When a neutral Cu-on-Au antisite (next to 1 Cu, 1 Ni and 6 Sn) in Ni2Au3CuSn6 in P-3m1 (36-atom cell) is calculated with DFT-HSE06, the D(E) averaged from about 0.4 eV below to about 0.4 eV above E_F is 0.325 states/eV per atom.

When La4Ni3O8 in I4/mmm is calculated with r2SCAN+rVV10, the D(E) averaged from about 0.4 eV below to about 0.4 eV above E_F is 0.228 states/eV per atom.

When a neutral Pd antisite on the Ag site (Pd_{Ag}) in Pd2AgZn in Fm-3m (32-atom host supercell) is calculated with DFT-PBEsol, the D(E) averaged from about 0.4 eV below to about 0.4 eV above E_F is 0.252 states/eV per atom.

When Cd incorporated on the As sublattice (Cd_{As}) in Cu3AsS4 in I-42m (1 in every 4 substituted) is calculated with TM, the D(E) averaged from about 0.4 eV below to about 0.4 eV above E_F is 0.449 states/eV per atom.

When MgSc5Ni6 in Immm is calculated with DFT-HSE06, the D(E) averaged from about 0.4 eV below to about 0.4 eV above E_F is 0.499 states/eV per atom.

We ran DFT-PBEsol on a neutral Ag-site vacancy (V_{Ag}) (site 2 of 2) in MgAg6Al in P-6m2 (24-atom host supercell) (remark: doubtful) and found that its D(E) averaged from about 0.4 eV below to about 0.4 eV above E_F is 0.322 states/eV per atom.

When substitutional Bi on the Ir site in NiAs-type IrSn (5.56% Bi) is calculated with DFT-HSE06, the D(E) averaged from about 0.4 eV below to about 0.4 eV above E_F is 0.331 states/eV per atom.

We ran optB88-vdW on Ca substituting for Mg in MgSc3Ir2 in P4/mmm (1 in 4) and found that its D(E) averaged from about 0.4 eV below to about 0.4 eV above E_F is 0.672 states/eV per atom.

We ran MS-PBEl on NbRu6Al5 in C2/m and found that its D(E) averaged from about 0.4 eV below to about 0.4 eV above E_F is 0.636 states/eV per atom.

When La incorporated on the Y sublattice (La_{Y}) in Y2MnIr4Si3 in P-4m2 (1 in every 8 substituted) is calculated with DFT-HSE06 (remark: not the ground state; doubtful: the cell isn't fully relaxed), the D(E) averaged from about 0.4 eV below to about 0.4 eV above E_F is 0.378 states/eV per atom, the DOS spin polarization near E_F is -2.09 %, the total spin magnetic moment of the cell is 15.76 μB and the maximum local spin moment is 4.078 μB.

We ran r2SCAN+rVV10 on Sn incorporated on the In sublattice (Sn_{In}) in Ge2BiInTe5 in P3m1 (1 in every 4 substituted) and found that its D(E) averaged from about 0.4 eV below to about 0.4 eV above E_F is 0.241 states/eV per atom.

When a neutral Ar interstitial in MgZr3C2 in P63/mmc (36-atom cell) is calculated with DFT-HSE06, the D(E) averaged from about 0.4 eV below to about 0.4 eV above E_F is 0.382 states/eV per atom.

When Fe incorporated on the Ni sublattice (Fe_{Ni}) (6-fold site) in HfNiAl in P-62m (1 in every 9 substituted) is calculated with DFT-PBEsol, the D(E) averaged from about 0.4 eV below to about 0.4 eV above E_F is 0.561 states/eV per atom.

We ran DFT-PBEsol on Au6Ag5Ge in Immm and found that its D(E) averaged from about 0.4 eV below to about 0.4 eV above E_F is 0.310 states/eV per atom.

When S incorporated on the Te sublattice (S_{Te}) in Pd2Te3 in R-3c (1 in every 18 substituted) is calculated with DFT-PBEsol, the D(E) averaged from about 0.4 eV below to about 0.4 eV above E_F is 0.530 states/eV per atom.

When a neutral Nb-site vacancy (V_{Nb}) (site 2 of 5) in Nb11Mo in C2/m (36-atom host supercell) is calculated with HSE03, the D(E) averaged from about 0.4 eV below to about 0.4 eV above E_F is 1.164 states/eV per atom.

When a neutral Ir-site vacancy (V_{Ir}) (next to 12 Ir) in RuIr7 in Fm-3m (32-atom host supercell) is calculated with DFT-r2SCAN, the D(E) averaged from about 0.4 eV below to about 0.4 eV above E_F is 0.932 states/eV per atom.

We ran HSE12+SOC on Zr2Nb2CN in P4mm and found that its D(E) averaged from about 0.4 eV below to about 0.4 eV above E_F is 0.381 states/eV per atom, its Voigt–Reuss–Hill shear modulus is 102.2 GPa, its modulus of elasticity (Hill average) is 262.9 GPa, its C11 is 378.9 GPa, its C12 is 123.0 GPa and its C13 is 130.0 GPa.

We ran DFT-HSE06 on Ti incorporated on the Mo sublattice (Ti_{Mo}) in A15 Mo3Ir (1 in every 24 substituted) and found that its D(E) averaged from about 0.4 eV below to about 0.4 eV above E_F is 0.790 states/eV per atom.

We ran BEEF-vdW on UCoAs2 in P4/nmm and found that its D(E) averaged from about 0.4 eV below to about 0.4 eV above E_F is 1.380 states/eV per atom, its DOS spin polarization near E_F is 55.66 % and its maximum local spin moment is 1.478 μB.

We ran DFT-HSE06 on a neutral Cs-site vacancy (V_{Cs}) in Cs2KCdF6 in C2/m (30-atom host supercell) (remark: doubtful: a missing or small moment may come from starting with too little spin, or none) and found that its D(E) averaged from about 0.4 eV below to about 0.4 eV above E_F is 0.556 states/eV per atom.

When Au incorporated on the Ti sublattice (Au_{Ti}) in corundum-type titanium(III) oxide (Au doping level: 6.25%) is calculated with DFT-r2SCAN (remark: doubtful: the average over energy may be far from the value at the Fermi level itself, and can even change the other way), the D(E) averaged from about 0.4 eV below to about 0.4 eV above E_F is 0.458 states/eV per atom.

When Pt substituting for Al in Ta3AlC2 in P63/mmc (1 in 8) is calculated with r2SCAN+SOC, the D(E) averaged from about 0.4 eV below to about 0.4 eV above E_F is 0.323 states/eV per atom.

When Au substituting for Cu (4-fold site) in Ca2Cu3NiAs4 in P-4m2 (1 in 12) is calculated with DFT-HSE06, the D(E) averaged from about 0.4 eV below to about 0.4 eV above E_F is 0.314 states/eV per atom.

When Ir incorporated on the Co sublattice (Ir_{Co}) (next to 12 Co) in Co7Ni in Fm-3m (Ir doping level: 3.57%) is calculated with DFT-PBEsol, the D(E) averaged from about 0.4 eV below to about 0.4 eV above E_F is 1.153 states/eV per atom, the DOS spin polarization near E_F is -56.39 %, the total spin magnetic moment of the cell is 47.36 μB and the maximum local spin moment is 1.699 μB.

We ran r2SCAN+SOC on Lu incorporated on the Y sublattice (Lu_{Y}) in Mg3Y3CuSi2 in P-62m (1 in every 9 substituted) and found that its D(E) averaged from about 0.4 eV below to about 0.4 eV above E_F is 0.325 states/eV per atom.

When beta-Sn in I41/amd is calculated with MS2, the D(E) averaged from about 0.4 eV below to about 0.4 eV above E_F is 0.483 states/eV per atom.

When InGa3 in P4mm is calculated with PBEsol+D3, the D(E) averaged from about 0.4 eV below to about 0.4 eV above E_F is 0.383 states/eV per atom.

When Rh6In3B2Sn2 in P-62m is calculated with DFT-HSE06, the D(E) averaged from about 0.4 eV below to about 0.4 eV above E_F is 0.272 states/eV per atom.

When TiAg3Zn12 in P4/mmm is calculated with vdW-DF2, the D(E) averaged from about 0.4 eV below to about 0.4 eV above E_F is 0.289 states/eV per atom.

We ran DFT-PBEsol on Ta substituting for Nb (6-fold site) in TiNb2AlC3 in R3m (1 in 8) and found that its D(E) averaged from about 0.4 eV below to about 0.4 eV above E_F is 0.433 states/eV per atom.

We ran DFT-PBEsol on ScPd5In2 in I4/mmm and found that its D(E) averaged from about 0.4 eV below to about 0.4 eV above E_F is 0.320 states/eV per atom.